crystal, system, method, remark, fragmentation energy into adsorbed clusters of 3 and 2 atoms [eV]
adsorbed Pd5 cluster on the basal plane of monolayer 1T-HfS2, "lowest-energy isomer identified, without surface reaction", rev-vdW-DF2, the same calculation in r2SCAN+rVV10 missed its lab check; rests on an intact structure that is metastable against reacting with the surface, 0.00